Calculated properties

Within r2SCAN meta-GGA, the lithium palladium hydride LiPdH2 (space group R-3m) is found to have a mass per unit volume of 5.68 g/cc, an E_coh of 2.86 eV per atom and an electronic density of states at the Fermi level N(EF) of 0.144 per eV per atom.

Ba2ScHO3 (space group I4mm) was studied in r2SCAN meta-GGA, where its mass per unit volume equals 5.22 g/cc, its formation energy with respect to competing phases equals 12 meV per atom and its E_coh equals 5.50 eV per atom.

InSe (space group I4/mcm) was studied in r2SCAN meta-GGA, where its mass per unit volume equals 5.69 g/cc, its formation energy with respect to competing phases equals 114 meV per atom and its E_coh equals 3.03 eV per atom. As measured, InSe (phase not stated) has a density of 5560 kg/m³, or 5.56 g/cm³.

Within r²SCAN+rVV10, double perovskite Ba2YNbO6 is found to have a mass per unit volume of 6.12 g/cc and an E_coh of 6.73 eV per atom. Experimentally, Ba2YNbO6 (Fm-3m) has a density of 6.11 g/cm³.

the lithium tungsten oxide Li2WO4 (space group P2/c) was studied in r2SCAN meta-GGA, where its mass per unit volume equals 5.95 g/cc and its E_coh equals 5.61 eV per atom.

SrBiI (space group P4/nmm) was studied in r²SCAN+rVV10, where its mass per unit volume equals 6.65 g/cc, its formation energy with respect to competing phases equals -30 meV per atom, its E_coh equals 3.33 eV per atom and its electronic density of states at the Fermi level N(EF) equals 0.23 per eV per atom.

Within rev-vdW-DF2, IBr3Cl2 (space group C2/c) (spin polarization neglected) is found to have a mass per unit volume of 3.28 g/cc.

Within r²SCAN+rVV10, Mg3B2C4N4 (space group C2/m) is found to have a mass per unit volume of 2.18 g/cc, a formation energy with respect to competing phases of 715 meV per atom and an E_coh of 5.32 eV per atom.

Within r2SCAN meta-GGA, HfGe (space group Fm-3m) is found to have a mass per unit volume of 10.53 g/cc, an E_coh of 5.85 eV per atom and an electronic density of states at the Fermi level N(EF) of 0.208 per eV per atom.

Sn4AsSe3 (space group R-3m) was studied in r2SCAN meta-GGA, where its mass per unit volume equals 6.23 g/cc, its E_coh equals 3.23 eV per atom and its electronic density of states at the Fermi level N(EF) equals 0.372 per eV per atom.

SbS3F5 (space group C2) was studied in r2SCAN meta-GGA, where its mass per unit volume equals 2.79 g/cc, its formation energy with respect to competing phases equals 66 meV per atom and its E_coh equals 3.31 eV per atom.

the cesium thallium fluoride Cs3TlF4 (space group Pm-3m) was studied in r²SCAN+rVV10, where its mass per unit volume equals 5.63 g/cc, its formation energy with respect to competing phases equals 37 meV per atom and its E_coh equals 3.66 eV per atom.

the bismuth copper oxide BiCuO3 (space group R3c) was studied in r2SCAN meta-GGA, where its mass per unit volume equals 9.09 g/cc, its formation energy with respect to competing phases equals 64 meV per atom and its E_coh equals 3.86 eV per atom.

Within r2SCAN meta-GGA, cubic BaPbO3 (space group Pm-3m) is found to have a mass per unit volume of 8.24 g/cc, a formation energy with respect to competing phases of 19 meV per atom, an E_coh of 4.57 eV per atom and an electronic density of states at the Fermi level N(EF) of 0.10 per eV per atom. When it is measured, the density is 8.3 g/cm³ (perovskite).

Cs3SbBr6 (space group Fm-3m) was studied in r²SCAN+rVV10, where its mass per unit volume equals 3.68 g/cc, its formation energy with respect to competing phases equals 103 meV per atom and its E_coh equals 2.86 eV per atom.

Within r²SCAN+rVV10, ordered In0.5Ga0.5S (space group I4/mcm) is found to have a mass per unit volume of 4.52 g/cc and an E_coh of 3.61 eV per atom.

the La-Ir-Pt-Sn compound La3IrPt2Sn3 (space group P-62m) was studied in r2SCAN meta-GGA, where its mass per unit volume equals 10.58 g/cc, its E_coh equals 5.56 eV per atom and its electronic density of states at the Fermi level N(EF) equals 0.304 per eV per atom.

SrMg4Sb2Te2 (space group R-3m) was studied in r²SCAN+rVV10, where its mass per unit volume equals 4.45 g/cc, its formation energy with respect to competing phases equals 55 meV per atom and its E_coh equals 3.11 eV per atom.

pyrite-type RhTe2 was studied in r2SCAN meta-GGA, where its mass per unit volume equals 8.66 g/cc, its formation energy with respect to competing phases equals 37 meV per atom, its E_coh equals 3.76 eV per atom and its electronic density of states at the Fermi level N(EF) equals 0.66 per eV per atom. Experiment gives RhTe2 (Pa-3) a density of 8.89 g/cm³ (pyrite, polycrystal, X-ray density from lattice parameter).

CsGeSiH (space group P3m1) was studied in r2SCAN meta-GGA, where its mass per unit volume equals 4.11 g/cc, its formation energy with respect to competing phases equals 60 meV per atom and its E_coh equals 3.04 eV per atom.

Sr2NH (space group R-3m) was studied in r2SCAN meta-GGA, where its mass per unit volume equals 3.99 g/cc, its formation energy with respect to competing phases equals -33 meV per atom and its E_coh equals 3.44 eV per atom.

BaPdSbF (space group P4/nmm) was studied in r²SCAN+rVV10, where its mass per unit volume equals 6.92 g/cc, its formation energy with respect to competing phases equals 43 meV per atom, its E_coh equals 4.67 eV per atom and its electronic density of states at the Fermi level N(EF) equals 0.39 per eV per atom.

Within optB86b-vdW, InNb2CS2 (space group P-3m1) is found to have a mass per unit volume of 5.90 g/cc, a formation energy with respect to competing phases of 26 meV per atom and an electronic density of states at the Fermi level N(EF) of 0.43 per eV per atom.

the Li-Ac-Hg compound Li12AcHg (space group Fm-3c) was studied in r2SCAN meta-GGA, where its mass per unit volume equals 2.71 g/cc and its E_coh equals 1.69 eV per atom.